Calculated properties

| compound | system | theory | remark | result |
|---|---|---|---|---|
| Mn_5 supported on β-Si₃N₄ (10-10) with 4.5 NH₂ per nm² and 4.5 NH per nm² | lowest-energy geometry found, no chemical reaction with the support | r2SCAN+rVV10 | this method missed its lab check | Eb/n relative to isolated adatoms (positive = attractive) 1.03 eV; Eb/n relative to isolated gas-phase atoms (positive = bound) 1.69 eV; dissociation energy into adsorbed 3-atom and 2-atom clusters 2.45 eV |
| Nb3 cluster on Rh(111) | lowest-energy geometry found, no chemical reaction with the support | r2SCAN+rVV10 | this method missed its lab check; the slab's magnetism may be an artefact | Eb/n relative to isolated adatoms (positive = attractive) -0.25 eV; energy to remove one atom from the cluster as an isolated adatom -0.35 eV; formation energy per metal atom (reference: bulk metal) 0.19 eV; Eb/n relative to isolated gas-phase atoms (positive = bound) 6.57 eV |